Calculated properties

We ran PET-OMat-S (machine-learned potential) on the (100) surface of Y3Sc2InN6 in C2/m (10.0 Å film) and found that its surface formation energy is 2.18 J m-2.

When hexagonal CaIn2(11-20) surface in P6_3/mmc (slab thickness = 4.9 Å) is calculated with r²SCAN, the surface formation energy is 0.84 J m-2.

When hexagonal Pd3Pt(11-20) surface in P-6m2 (slab thickness = 4.1 Å) is calculated with HSEsol (remark: doubtful: it includes the strain energy of another functional's geometry), the surface formation energy is 1.94 J m-2.

We ran HISS on the (010) surface of In4HgTe3 in P2/c (8.7 Å film) (remark: doubtful: it includes the strain energy of another functional's geometry) and found that its surface formation energy is 0.28 J m-2.